First-principles data

| Formula | Symmetry | Case | Theory | Result |
|---|---|---|---|---|
| CaZnAl | C2/m | neutral O interstitial (Oᵢ), supercell of 36 atoms | hybrid DFT (HSE06) | DOS within ~0.4 eV of EF 0.378 states/eV per atom |
| Sc3ZrN4 | Cmmm | O substituting for N (next to 4 Sc and 2 Zr), 1 in 16 | DFT (r2SCAN) | DOS within ~0.4 eV of EF 0.179 states/eV per atom |
| CaCu₃S₃ | R3̄ | Sc atom occupying a Ca lattice site (Sc(Ca)), on 1 of 8 sublattice sites | OFR2 | DOS within ~0.4 eV of EF 0.637 states/eV per atom |
| LaScRhSi₂ | I4̄m2 | Sn atom occupying a Si lattice site (Sn(Si)), on 1 of 10 sublattice sites | vdW-DF-cx | DOS within ~0.4 eV of EF 0.435 states/eV per atom |
| WMoAl₂ | P4mm | neutral Mo vacancy (V(Mo)), supercell of 32 atoms | DFT (r2SCAN) | DOS within ~0.4 eV of EF 0.456 states/eV per atom |
| Ta₂Si | I4/mcm | Li atom occupying a Si lattice site (Li(Si)), on 1 of 8 sublattice sites | hybrid DFT (HSE06) | DOS within ~0.4 eV of EF 0.445 states/eV per atom |
| CeC₃O₆H₃ | R3m | neutral C vacancy (V(C)), supercell of 26 atoms | DFT (r2SCAN) | DOS within ~0.4 eV of EF 0.011 states/eV per atom; cell spin magnetic moment 0.000 μ_B; maximum local spin moment 0.000 μ_B |
| FeAl6 | Cmcm | Zr substituting for Al (site 2 of 3), 1 in 24 | DFT (r2SCAN) | DOS within ~0.4 eV of EF 0.339 states/eV per atom |
| Pt₅S₃Se₆Te | P3m1 | neutral Se on the S site (Se(S)) (site 3 of 3), supercell of 45 atoms | HSE06+D3(BJ) | DOS within ~0.4 eV of EF 0.186 states/eV per atom |
| YSc₂Zn | P4/mmm | neutral Zn vacancy (V(Zn)), supercell of 32 atoms | r2SCAN+SOC | DOS within ~0.4 eV of EF 1.241 states/eV per atom |
| Ta5Si3 | Fmmm | Ag substituting for Ta (11-fold site), 1 in 20 | WC | DOS within ~0.4 eV of EF 0.349 states/eV per atom |
| Ba₁₂AlZn₂ | I4/m | - | DFT (r2SCAN) | DOS within ~0.4 eV of EF 1.091 states/eV per atom; excess enthalpy over a mechanical mixture of I4/m Ba₄Al and I4/m Ba₄Zn -2.184 meV per atom |
| AuTlSb | Pna21 | - | AM05 | DOS within ~0.4 eV of EF 0.303 states/eV per atom |
| CoPd₅As | P4/mmm | neutral Pd vacancy (V(Pd)) (12-fold site), supercell of 28 atoms | r2SCAN+rVV10 | DOS within ~0.4 eV of EF 0.429 states/eV per atom; near-EF spin polarization -2.80 %; cell spin magnetic moment 0.234 μ_B; maximum local spin moment 2.498 μ_B |
| anti-CdI2-type Ti2O | P-3m1 | - | hybrid DFT (HSE06) | DOS within ~0.4 eV of EF 0.247 states/eV per atom |
| LaRhAl₁₁ | P1̄ | neutral La on the Al site (La(Al)) (next to 12 Al, 1 La and 1 Rh), supercell of 26 atoms | r2SCAN+rVV10 | DOS within ~0.4 eV of EF 0.399 states/eV per atom |